Calculated properties

Electrons trapped by the film itself in a-GeO₂ (arithmetic mean over sites) was studied in HSE06 hybrid DFT (remark: this method missed its lab check; a learned potential made the glass; often inside a band), where its vertical charge transition level above the VBM, charge -1 to -2 equals 6.15 eV and its E_CBM − ε_vert(-1→-2) equals -0.96 eV.
A Se-on-N substitution (Se_{N}) in a-SiN₁.₃₃₃ (arithmetic mean over sites) was studied in HSE06 hybrid DFT (remark: this method missed its lab check in oxides; a learned potential made the glass), where its vertical charge transition level above the VBM, charge +2 to +1 equals 1.07 eV, its E_CBM − ε_vert(+2→+1) equals 3.10 eV, its vertical charge transition level above the VBM, charge 0 to +1 equals 0.72 eV, its E_CBM − ε_vert(0→+1) equals 3.45 eV, its vertical charge transition level above the VBM, charge 0 to -1 equals 3.34 eV and its E_CBM − ε_vert(0→-1) equals 0.83 eV.
Within HSE06 hybrid DFT, Ge on Hf's site in amorphous HfSiO4 (mean over sites) (remark: this method missed its lab check; a learned potential made the glass) is found to have a vertical charge transition level above the VBM, charge -1 to 0 of 1.75 eV, an E_CBM − ε_vert(-1→0) of 4.19 eV, a vertical charge transition level above the VBM, charge -1 to -2 of 5.21 eV, an E_CBM − ε_vert(-1→-2) of 0.73 eV, a vertical charge transition level above the VBM, charge -2 to -1 of 1.51 eV and an E_CBM − ε_vert(-2→-1) of 4.42 eV.
An As-on-Al substitution (As_{Al}) in a-LaAlO₃ (arithmetic mean over sites) was studied in HSE06 hybrid DFT (remark: this method missed its lab check; a learned potential made the glass), where its vertical charge transition level above the VBM, charge +1 to +2 equals 0.44 eV, its E_CBM − ε_vert(+1→+2) equals 4.83 eV, its vertical charge transition level above the VBM, charge +1 to 0 equals 3.78 eV, its E_CBM − ε_vert(+1→0) equals 1.48 eV, its vertical charge transition level above the VBM, charge -1 to 0 equals 1.88 eV and its E_CBM − ε_vert(-1→0) equals 3.39 eV.
A Br-on-O substitution (Br_{O}) in a-Si₂N₂O (arithmetic mean over sites) was studied in HSE06 hybrid DFT (remark: this method missed its lab check in oxides; a learned potential made the glass), where its vertical charge transition level above the VBM, charge 0 to +1 equals 0.76 eV, its E_CBM − ε_vert(0→+1) equals 3.93 eV, its vertical charge transition level above the VBM, charge 0 to -1 equals 3.70 eV and its E_CBM − ε_vert(0→-1) equals 0.95 eV.
Within HSE06 hybrid DFT, Co in an interstitial position (Coᵢ) in a-Al₂HfO₅ (arithmetic mean over sites) (remark: this method missed its lab check; a learned potential made the glass; only 2 of 6 sites gave a value) is found to have a vertical charge transition level above the VBM, charge +1 to 0 of 5.23 eV and an E_CBM − ε_vert(+1→0) of 0.39 eV.
Within HSE06 hybrid DFT, F in an interstitial position (Fᵢ) in a-Al₃NO₃ (arithmetic mean over sites) (remark: this method missed its lab check in oxides; a learned potential made the glass; only 1 of 6 sites gave a value) is found to have a vertical charge transition level above the VBM, charge -1 to 0 of 0.27 eV and an E_CBM − ε_vert(-1→0) of 4.25 eV.
Within HSE06 hybrid DFT, an Al-on-Ti substitution (Al_{Ti}) in a-TiO₂ (arithmetic mean over sites) (remark: this method missed its lab check; a learned potential made the glass) is found to have a vertical charge transition level above the VBM, charge 0 to -1 of 2.83 eV and an E_CBM − ε_vert(0→-1) of 1.41 eV.
A Nb-on-La substitution (Nb_{La}) in a-La₂Si₂O₇ (arithmetic mean over sites) was studied in HSE06 hybrid DFT (remark: this method missed its lab check; a learned potential made the glass; only 1 of 6 sites gave a value), where its vertical charge transition level above the VBM, charge 0 to -1 equals 6.15 eV and its E_CBM − ε_vert(0→-1) equals 0.02 eV.
Ag in an interstitial position (Agᵢ) in a-Al₂SiO₅ (arithmetic mean over sites) was studied in HSE06 hybrid DFT (remark: this method missed its lab check; a learned potential made the glass; HSE06 spreads holes too much in silica), where its vertical charge transition level above the VBM, charge 0 to +1 equals 2.56 eV, its E_CBM − ε_vert(0→+1) equals 3.18 eV, its vertical charge transition level above the VBM, charge 0 to -1 equals 5.65 eV, its E_CBM − ε_vert(0→-1) equals 0.08 eV, its vertical charge transition level above the VBM, charge -1 to 0 equals 2.52 eV and its E_CBM − ε_vert(-1→0) equals 3.22 eV.
Within HSE06 hybrid DFT, an As-on-Si substitution (As_{Si}) in a-Si₄N₂O₅ (arithmetic mean over sites) (remark: this method missed its lab check in oxides; a learned potential made the glass; HSE06 spreads holes too much in silica; only 3 of 6 sites gave a value) is found to have a vertical charge transition level above the VBM, charge -1 to 0 of 0.81 eV and an E_CBM − ε_vert(-1→0) of 4.94 eV.
Within HSE06 hybrid DFT, a Ti-on-Al substitution (Ti_{Al}) in a-AlN (arithmetic mean over sites) (remark: this method missed its lab check in oxides; a learned potential made the glass; only 1 of 6 sites gave a value) is found to have a vertical charge transition level above the VBM, charge 0 to -1 of 3.75 eV and an E_CBM − ε_vert(0→-1) of -0.28 eV.
A Lu-on-Hf substitution (Lu_{Hf}) in a-HfO₂ (arithmetic mean over sites) was studied in HSE06 hybrid DFT (remark: this method missed its lab check; a learned potential made the glass; only 1 of 6 sites gave a value), where its vertical charge transition level above the VBM, charge -1 to 0 equals 0.04 eV and its E_CBM − ε_vert(-1→0) equals 5.39 eV.
Cu in an interstitial position (Cuᵢ) in a-Sc₂O₃ (arithmetic mean over sites) was studied in HSE06 hybrid DFT (remark: this method missed its lab check; a learned potential made the glass), where its vertical charge transition level above the VBM, charge 0 to +1 equals 2.80 eV, its E_CBM − ε_vert(0→+1) equals 2.72 eV, its vertical charge transition level above the VBM, charge 0 to -1 equals 5.06 eV, its E_CBM − ε_vert(0→-1) equals 0.46 eV, its vertical charge transition level above the VBM, charge -1 to 0 equals 2.87 eV and its E_CBM − ε_vert(-1→0) equals 2.62 eV.
Within HSE06 hybrid DFT, an As-on-Si substitution (As_{Si}) in a-Hf₂Si₂N₂O₅ (arithmetic mean over sites) (remark: this method missed its lab check in oxides; a learned potential made the glass; only 3 of 6 sites gave a value) is found to have a vertical charge transition level above the VBM, charge -1 to 0 of 0.22 eV and an E_CBM − ε_vert(-1→0) of 4.18 eV.
An As-on-Al substitution (As_{Al}) in a-Al₂O₃ (arithmetic mean over sites) was studied in HSE06 hybrid DFT (remark: this method missed its lab check; a learned potential made the glass), where its vertical charge transition level above the VBM, charge -1 to 0 equals 2.20 eV and its E_CBM − ε_vert(-1→0) equals 3.26 eV.
Co in an interstitial position (Coᵢ) in a-SiO₂ (arithmetic mean over sites) was studied in HSE06 hybrid DFT (remark: this method missed its lab check; a learned potential made the glass; HSE06 spreads holes too much in silica), where its vertical charge transition level above the VBM, charge 0 to +1 equals 2.89 eV and its E_CBM − ε_vert(0→+1) equals 4.60 eV.
Al in an interstitial position (Alᵢ) in a-Y₂O₃ (arithmetic mean over sites) was studied in HSE06 hybrid DFT (remark: this method missed its lab check; a learned potential made the glass; only 1 of 5 sites gave a value), where its vertical charge transition level above the VBM, charge +2 to +1 equals 4.71 eV and its E_CBM − ε_vert(+2→+1) equals 0.44 eV.
A Ru-on-In substitution (Ru_{In}) in a-InGaZnO₄ (arithmetic mean over sites) was studied in HSE06 hybrid DFT (remark: this method missed its lab check; a learned potential made the glass; only 3 of 6 sites gave a value; often inside a band), where its vertical charge transition level above the VBM, charge +1 to 0 equals 3.15 eV and its E_CBM − ε_vert(+1→0) equals -0.39 eV.
Within HSE06 hybrid DFT, a vacancy on the Al site (V_{Al}) in a-Zr₂Al₂O₇ (arithmetic mean over sites) (remark: this method missed its lab check; a learned potential made the glass; only 3 of 6 sites gave a value) is found to have a vertical charge transition level above the VBM, charge -3 to -2 of 0.61 eV and an E_CBM − ε_vert(-3→-2) of 4.61 eV.
Within HSE06 hybrid DFT, interstitial C in amorphous Ta2O5 (mean over sites) (remark: this method missed its lab check; a learned potential made the glass) is found to have a vertical charge transition level above the VBM, charge +3 to +4 of 0.98 eV, an E_CBM − ε_vert(+3→+4) of 3.87 eV, a vertical charge transition level above the VBM, charge +1 to +2 of 2.62 eV, an E_CBM − ε_vert(+1→+2) of 2.26 eV, a vertical charge transition level above the VBM, charge 0 to +1 of 2.13 eV and an E_CBM − ε_vert(0→+1) of 2.75 eV.
Within HSE06 hybrid DFT, a Nb-on-W substitution (Nb_{W}) in a-WO₃ (arithmetic mean over sites) (remark: this method missed its lab check; a learned potential made the glass; only 2 of 6 sites gave a value) is found to have a vertical charge transition level above the VBM, charge -1 to 0 of 0.07 eV and an E_CBM − ε_vert(-1→0) of 3.66 eV.
Within HSE06 hybrid DFT, an Ag-on-Nb substitution (Ag_{Nb}) in a-Nb₂O₅ (arithmetic mean over sites) (remark: this method missed its lab check; a learned potential made the glass) is found to have a vertical charge transition level above the VBM, charge 0 to -1 of 2.87 eV, an E_CBM − ε_vert(0→-1) of 1.41 eV, a vertical charge transition level above the VBM, charge -1 to 0 of 0.51 eV, an E_CBM − ε_vert(-1→0) of 3.80 eV, a vertical charge transition level above the VBM, charge -1 to -2 of 3.66 eV and an E_CBM − ε_vert(-1→-2) of 0.65 eV.
In on La's site in amorphous La2O3 (mean over sites) was studied in HSE06 hybrid DFT (remark: this method missed its lab check; a learned potential made the glass), where its vertical charge transition level above the VBM, charge -2 to -1 equals 1.47 eV and its E_CBM − ε_vert(-2→-1) equals 3.25 eV.
Zr on Al's site in amorphous MgAl2O4 (mean over sites) was studied in HSE06 hybrid DFT (remark: this method missed its lab check; a learned potential made the glass; only 3 of 6 sites gave a value), where its vertical charge transition level above the VBM, charge -1 to 0 equals 2.44 eV and its E_CBM − ε_vert(-1→0) equals 2.77 eV.